DFT results

cyclo-C(CH₂CH₃)CH₂CH₂CHCHCH_ads at the Ru(101̄1) surface by rev-vdW-DF2 (remark: this method missed its lab check) → adsorption energy ΔE_ads (exothermic negative) -2.85 eV, E_form using CH₄ gas and H₂ gas as references 4.78 eV
amorphous InGaZnO₄ generated with a cooling rate of 270 K/ps, O atom (bonded to 1 Ga and 3 Zn; 2.67 Å from the defect) at interstitial H (charge +1; as a hydroxyl; nearest metals Zn at 2.5 Å, Zn at 2.5 Å, In at 2.7 Å, Ga at 3.0 Å and Ga at 3.0 Å) by r2SCAN meta-GGA (remark: such values missed their lab check; a learned potential made the glass) → ¹⁷O NMR quadrupolar coupling parameter C_Q -1.61 MHz, η (EFG) 0.30
amorphous SiO2 with 4.1 OH per nm², reaction O-H* + MoCl5 → O-MoCl4* + HCl at a full inhibitor layer of dichlorodimethylsilane (bound by SiMe2Cl2 + H* → SiC2H6Cl* + HCl; 2.8 per nm²), 1.45 nm² cell, gas at 10 Pa by transition-state theory on rev-vdW-DF2//r2SCAN+rVV10 (remark: not checked against measurements; one patch of a glass that a learned potential made; the slab has a lower form; with estimated vibrations) → log10 of the net rate per site in s⁻¹ at 250 °C, ignoring competing reactions -10.7, log10 of the net rate per site in s⁻¹ at 400 °C, ignoring competing reactions -8.8, log10 of the net rate per site in s⁻¹ at 550 °C, ignoring competing reactions -7.5
amorphous HfO2 with 6.7 OH per nm², reaction [C4H9S]* + HfCp(NMe2)3 → NMe2* + [C4H9S]Hf(C5H5)(NMe2)2 (HfCp(NMe2)3 = (cyclopentadienyl)tris(dimethylamido)hafnium) at a full inhibitor layer of butanethiol (bound by BuSH + OH* → C4H9S* + H2O; 3.3 per nm²), less one molecule per cell,, 1.19 nm² cell by HSE06-D3(BJ)//r2SCAN+rVV10 (remark: not checked against measurements; from a constrained structure, not a true saddle; one patch of a glass that a learned potential made; the constraint may raise the top; the products lie above the transition state) → saddle-point energy relative to the isolated reactants 0.47 eV
corundum (alumina), Nᵢ, charge 0, spin 1/2, about C1 symmetry, nucleus: Al with 5 O at 1.83 to 2.08 Å and 1 N at 1.92 Å, 1.92 Å from the atom with the most spin by DD-PBE0 on HSE06 geometries → ²⁷Al C_Q -9.32 MHz, spin density integrated over the atom's Voronoi cell -0.003 electrons
otherwise clean Si(001)-(2×1) surface, band of the bend of GeH bonded to Ge and two Si (2 modes per cell) at the reacting site before the step Cl* + H* → HCl(g) (at the two atoms of one dimer (Ge-Cl and Ge-H)), in-plane cell area of 2.4 nm² by DFT (PBEsol) (remark: not checked against measurements) → IR intensity per cell with the field normal to the surface 0.0 km/mol